First-principles data

4H-carborundum, Zr_i diffusion, path: the lowest for long-range travel within one plane, charge 0 | hybrid DFT (HSE06) (remark: a change of spin could lower the barrier; the supercell may bias an open shell's anisotropy; not checked against measurements) | lowest eigenvalue of the saddle-point elastic dipole tensor relative to the orientation-averaged ground state (positive for lattice expansion): -10.1 eV | ΔP2 (ΔP1 ≤ ΔP2 ≤ ΔP3), principal values of the saddle-point elastic dipole minus the orientation-averaged ground-state dipole, positive = expansive: 1.4 eV | largest principal value of the saddle-point elastic dipole tensor relative to the orientationally averaged ground-state dipole tensor (positive for lattice expansion): 10.7 eV
cubic scandium sesquioxide (Ia-3), migration of the N_O–V_O pair, path: the lowest for long-range travel, charge +1 | DFT (r2SCAN) (remark: a rival form or path lies close; not checked against measurements) | lowest eigenvalue of the saddle-point elastic dipole tensor relative to the orientation-averaged ground state (positive for lattice expansion): -0.6 eV | ΔP2 (ΔP1 ≤ ΔP2 ≤ ΔP3), principal values of the saddle-point elastic dipole minus the orientation-averaged ground-state dipole, positive = expansive: 3.5 eV | largest principal value of the saddle-point elastic dipole tensor relative to the orientationally averaged ground-state dipole tensor (positive for lattice expansion): 10.9 eV
body-centered cubic columbium, migration of the Ga_Nb–V_Nb pair, path: the lowest for long-range travel | RPBE (remark: an unconfirmed saddle; the same calculation in PBEsol missed its lab check) | lowest eigenvalue of the saddle-point elastic dipole tensor relative to the orientation-averaged ground state (positive for lattice expansion): -0.4 eV | ΔP2 (ΔP1 ≤ ΔP2 ≤ ΔP3), principal values of the saddle-point elastic dipole minus the orientation-averaged ground-state dipole, positive = expansive: 3.5 eV | largest principal value of the saddle-point elastic dipole tensor relative to the orientationally averaged ground-state dipole tensor (positive for lattice expansion): 3.5 eV
body-centered cubic elemental tantalum, migration of the Ni_Ta–V_Ta pair, path: the lowest for long-range travel | RPBE (remark: the same calculation in PBEsol missed its lab check) | lowest eigenvalue of the saddle-point elastic dipole tensor relative to the orientation-averaged ground state (positive for lattice expansion): 2.1 eV | ΔP2 (ΔP1 ≤ ΔP2 ≤ ΔP3), principal values of the saddle-point elastic dipole minus the orientation-averaged ground-state dipole, positive = expansive: 2.1 eV | largest principal value of the saddle-point elastic dipole tensor relative to the orientationally averaged ground-state dipole tensor (positive for lattice expansion): 4.8 eV
baddeleyite-type hafnium(IV) oxide, Cu_i diffusion, path: the lowest for long-range travel, charge +2 | DFT (r2SCAN) (remark: a rival form or path lies close; the supercell may bias an open shell's anisotropy; not checked against measurements) | lowest eigenvalue of the saddle-point elastic dipole tensor relative to the orientation-averaged ground state (positive for lattice expansion): 0.5 eV | ΔP2 (ΔP1 ≤ ΔP2 ≤ ΔP3), principal values of the saddle-point elastic dipole minus the orientation-averaged ground-state dipole, positive = expansive: 10.9 eV | largest principal value of the saddle-point elastic dipole tensor relative to the orientationally averaged ground-state dipole tensor (positive for lattice expansion): 17.5 eV
w-aluminium nitride, He_i diffusion, path: the lowest for long-range travel along one line, charge 0 | DFT (r2SCAN) (remark: not checked against measurements) | lowest eigenvalue of the saddle-point elastic dipole tensor relative to the orientation-averaged ground state (positive for lattice expansion): -2.9 eV | ΔP2 (ΔP1 ≤ ΔP2 ≤ ΔP3), principal values of the saddle-point elastic dipole minus the orientation-averaged ground-state dipole, positive = expansive: 5.8 eV | largest principal value of the saddle-point elastic dipole tensor relative to the orientationally averaged ground-state dipole tensor (positive for lattice expansion): 5.8 eV
baddeleyite (zirconium(IV) oxide), migration of the S_O–V_O pair, path: the lowest for long-range travel within one plane, charge +2 | DFT (r2SCAN) (remark: a rival form or path lies close; not checked against measurements) | lowest eigenvalue of the saddle-point elastic dipole tensor relative to the orientation-averaged ground state (positive for lattice expansion): -0.9 eV | ΔP2 (ΔP1 ≤ ΔP2 ≤ ΔP3), principal values of the saddle-point elastic dipole minus the orientation-averaged ground-state dipole, positive = expansive: 4.4 eV | largest principal value of the saddle-point elastic dipole tensor relative to the orientationally averaged ground-state dipole tensor (positive for lattice expansion): 11.3 eV
bixbyite diindium trioxide, migration of the C_O–V_O pair, path: the lowest for long-range travel, charge 0 | DFT-PBEsol (remark: depends on the cell's size; a rival form or path lies close; not checked against measurements) | lowest eigenvalue of the saddle-point elastic dipole tensor relative to the orientation-averaged ground state (positive for lattice expansion): -6.8 eV | ΔP2 (ΔP1 ≤ ΔP2 ≤ ΔP3), principal values of the saddle-point elastic dipole minus the orientation-averaged ground-state dipole, positive = expansive: 3.2 eV | largest principal value of the saddle-point elastic dipole tensor relative to the orientationally averaged ground-state dipole tensor (positive for lattice expansion): 8.3 eV
rutile tin(IV) oxide, Li_i diffusion, path: the lowest for long-range travel along one line, charge +1 | DFT (r2SCAN) (remark: not checked against measurements) | lowest eigenvalue of the saddle-point elastic dipole tensor relative to the orientation-averaged ground state (positive for lattice expansion): -2.4 eV | ΔP2 (ΔP1 ≤ ΔP2 ≤ ΔP3), principal values of the saddle-point elastic dipole minus the orientation-averaged ground-state dipole, positive = expansive: -2.0 eV | largest principal value of the saddle-point elastic dipole tensor relative to the orientationally averaged ground-state dipole tensor (positive for lattice expansion): 1.3 eV
HfZrO4 (Pc), Ta migration by the interstitial mechanism, an ordered alloy, path: the lowest for long-range travel along one line, charge +2 | DFT (r2SCAN) (remark: a rival form or path lies close; the supercell may bias an open shell's anisotropy; not checked against measurements) | lowest eigenvalue of the saddle-point elastic dipole tensor relative to the orientation-averaged ground state (positive for lattice expansion): -6.6 eV | ΔP2 (ΔP1 ≤ ΔP2 ≤ ΔP3), principal values of the saddle-point elastic dipole minus the orientation-averaged ground-state dipole, positive = expansive: 0.8 eV | largest principal value of the saddle-point elastic dipole tensor relative to the orientationally averaged ground-state dipole tensor (positive for lattice expansion): 20.3 eV
hexagonal lanthanum sesquioxide (P-3m1), migration of the Mg_La–V_La pair, path: the lowest for long-range travel within one plane, charge -4 | DFT (r2SCAN) (remark: the pair may not be bound; a rival form or path lies close; not checked against measurements) | lowest eigenvalue of the saddle-point elastic dipole tensor relative to the orientation-averaged ground state (positive for lattice expansion): -6.1 eV | ΔP2 (ΔP1 ≤ ΔP2 ≤ ΔP3), principal values of the saddle-point elastic dipole minus the orientation-averaged ground-state dipole, positive = expansive: -1.0 eV | largest principal value of the saddle-point elastic dipole tensor relative to the orientationally averaged ground-state dipole tensor (positive for lattice expansion): 10.3 eV
zinc-blende indium monophosphide (F-43m), migration of the B_In–V_In pair, path: the lowest for long-range travel, charge -3 | DFT (r2SCAN) (remark: this method missed its lab check) | lowest eigenvalue of the saddle-point elastic dipole tensor relative to the orientation-averaged ground state (positive for lattice expansion): 2.6 eV | ΔP2 (ΔP1 ≤ ΔP2 ≤ ΔP3), principal values of the saddle-point elastic dipole minus the orientation-averaged ground-state dipole, positive = expansive: 5.9 eV | largest principal value of the saddle-point elastic dipole tensor relative to the orientationally averaged ground-state dipole tensor (positive for lattice expansion): 13.6 eV
theta-aluminum(III) oxide, migration of the Mg_Al–V_Al pair, path: the lowest for long-range travel along one line, charge -4 | hybrid DFT (HSE06) (remark: a rival form or path lies close; the pair may not be bound; not checked against measurements) | lowest eigenvalue of the saddle-point elastic dipole tensor relative to the orientation-averaged ground state (positive for lattice expansion): 1.5 eV | ΔP2 (ΔP1 ≤ ΔP2 ≤ ΔP3), principal values of the saddle-point elastic dipole minus the orientation-averaged ground-state dipole, positive = expansive: 7.8 eV | largest principal value of the saddle-point elastic dipole tensor relative to the orientationally averaged ground-state dipole tensor (positive for lattice expansion): 25.5 eV
beta-trisilicon tetranitride, Zr_i diffusion, path: the lowest for long-range travel along one line, charge +2 | DFT (r2SCAN) (remark: the supercell may bias an open shell's anisotropy; not checked against measurements) | lowest eigenvalue of the saddle-point elastic dipole tensor relative to the orientation-averaged ground state (positive for lattice expansion): -4.6 eV | ΔP2 (ΔP1 ≤ ΔP2 ≤ ΔP3), principal values of the saddle-point elastic dipole minus the orientation-averaged ground-state dipole, positive = expansive: -2.6 eV | largest principal value of the saddle-point elastic dipole tensor relative to the orientationally averaged ground-state dipole tensor (positive for lattice expansion): 5.3 eV
zincite (zinc monoxide), Mn_i diffusion, path: the lowest for long-range travel, charge +2 | hybrid DFT (HSE06) (remark: a rival form or path lies close; the supercell may bias an open shell's anisotropy; not checked against measurements) | lowest eigenvalue of the saddle-point elastic dipole tensor relative to the orientation-averaged ground state (positive for lattice expansion): -1.2 eV | ΔP2 (ΔP1 ≤ ΔP2 ≤ ΔP3), principal values of the saddle-point elastic dipole minus the orientation-averaged ground-state dipole, positive = expansive: 1.6 eV | largest principal value of the saddle-point elastic dipole tensor relative to the orientationally averaged ground-state dipole tensor (positive for lattice expansion): 4.2 eV
bcc wolfram, tungsten vacancy hopping, path: a nearest-neighbour hop | DFT (r2SCAN) (remark: a loosely converged saddle; the same calculation in PBEsol missed its lab check) | lowest eigenvalue of the saddle-point elastic dipole tensor relative to the orientation-averaged ground state (positive for lattice expansion): -4.7 eV | ΔP2 (ΔP1 ≤ ΔP2 ≤ ΔP3), principal values of the saddle-point elastic dipole minus the orientation-averaged ground-state dipole, positive = expansive: 4.6 eV | largest principal value of the saddle-point elastic dipole tensor relative to the orientationally averaged ground-state dipole tensor (positive for lattice expansion): 4.6 eV
cubic aluminium arsenide, Cu_i diffusion, path: the lowest for long-range travel, charge +1 | DFT-PBEsol (remark: not checked against measurements) | lowest eigenvalue of the saddle-point elastic dipole tensor relative to the orientation-averaged ground state (positive for lattice expansion): -0.6 eV | ΔP2 (ΔP1 ≤ ΔP2 ≤ ΔP3), principal values of the saddle-point elastic dipole minus the orientation-averaged ground-state dipole, positive = expansive: -0.3 eV | largest principal value of the saddle-point elastic dipole tensor relative to the orientationally averaged ground-state dipole tensor (positive for lattice expansion): -0.3 eV
α-quartz silicon(IV) oxide, Fe_i diffusion, path: the lowest for long-range travel along one line, charge +1 | hybrid DFT (HSE06) (remark: the supercell may bias an open shell's anisotropy; not checked against measurements) | lowest eigenvalue of the saddle-point elastic dipole tensor relative to the orientation-averaged ground state (positive for lattice expansion): -3.3 eV | ΔP2 (ΔP1 ≤ ΔP2 ≤ ΔP3), principal values of the saddle-point elastic dipole minus the orientation-averaged ground-state dipole, positive = expansive: -1.2 eV | largest principal value of the saddle-point elastic dipole tensor relative to the orientationally averaged ground-state dipole tensor (positive for lattice expansion): 1.3 eV
molybdenum (Im-3m), C_i diffusion, path: the lowest for long-range travel | RPBE (remark: the same calculation in PBEsol missed its lab check) | lowest eigenvalue of the saddle-point elastic dipole tensor relative to the orientation-averaged ground state (positive for lattice expansion): -6.9 eV | ΔP2 (ΔP1 ≤ ΔP2 ≤ ΔP3), principal values of the saddle-point elastic dipole minus the orientation-averaged ground-state dipole, positive = expansive: 6.1 eV | largest principal value of the saddle-point elastic dipole tensor relative to the orientationally averaged ground-state dipole tensor (positive for lattice expansion): 6.1 eV
anatase (titanium(IV) oxide), Li_i diffusion, path: the lowest for long-range travel, charge +1 | DFT (r2SCAN) (remark: not checked against measurements) | lowest eigenvalue of the saddle-point elastic dipole tensor relative to the orientation-averaged ground state (positive for lattice expansion): -4.5 eV | ΔP2 (ΔP1 ≤ ΔP2 ≤ ΔP3), principal values of the saddle-point elastic dipole minus the orientation-averaged ground-state dipole, positive = expansive: 1.4 eV | largest principal value of the saddle-point elastic dipole tensor relative to the orientationally averaged ground-state dipole tensor (positive for lattice expansion): 4.0 eV
fcc elemental rhodium, migration of the Cu_Rh–V_Rh pair, path: the lowest for long-range travel | DFT (r2SCAN) (remark: a rival form or path lies close; the same calculation in PBEsol missed its lab check) | lowest eigenvalue of the saddle-point elastic dipole tensor relative to the orientation-averaged ground state (positive for lattice expansion): -0.6 eV | ΔP2 (ΔP1 ≤ ΔP2 ≤ ΔP3), principal values of the saddle-point elastic dipole minus the orientation-averaged ground-state dipole, positive = expansive: 0.8 eV | largest principal value of the saddle-point elastic dipole tensor relative to the orientationally averaged ground-state dipole tensor (positive for lattice expansion): 10.7 eV
cubic Y2O3 (Ia-3), Cl migration by the interstitial mechanism, path: the lowest for long-range travel, charge -1 | hybrid DFT (HSE06) (remark: a rival form or path lies close; not checked against measurements) | lowest eigenvalue of the saddle-point elastic dipole tensor relative to the orientation-averaged ground state (positive for lattice expansion): -2.1 eV | ΔP2 (ΔP1 ≤ ΔP2 ≤ ΔP3), principal values of the saddle-point elastic dipole minus the orientation-averaged ground-state dipole, positive = expansive: 1.2 eV | largest principal value of the saddle-point elastic dipole tensor relative to the orientationally averaged ground-state dipole tensor (positive for lattice expansion): 7.1 eV
Al (Fm-3m), Sn migration by the vacancy mechanism, path: the lowest for long-range travel, on Al's site, paired with a vacancy of Al | DFT (r2SCAN) (remark: the same calculation in PBEsol missed its lab check) | lowest eigenvalue of the saddle-point elastic dipole tensor relative to the orientation-averaged ground state (positive for lattice expansion): -0.5 eV | ΔP2 (ΔP1 ≤ ΔP2 ≤ ΔP3), principal values of the saddle-point elastic dipole minus the orientation-averaged ground-state dipole, positive = expansive: 2.0 eV | largest principal value of the saddle-point elastic dipole tensor relative to the orientationally averaged ground-state dipole tensor (positive for lattice expansion): 5.9 eV
hcp elemental ruthenium, migration of the Ti_Ru–V_Ru pair, path: the lowest for long-range travel | RPBE (remark: a rival form or path lies close; the same calculation in PBEsol missed its lab check) | lowest eigenvalue of the saddle-point elastic dipole tensor relative to the orientation-averaged ground state (positive for lattice expansion): -0.7 eV | ΔP2 (ΔP1 ≤ ΔP2 ≤ ΔP3), principal values of the saddle-point elastic dipole minus the orientation-averaged ground-state dipole, positive = expansive: 0.7 eV | largest principal value of the saddle-point elastic dipole tensor relative to the orientationally averaged ground-state dipole tensor (positive for lattice expansion): 10.9 eV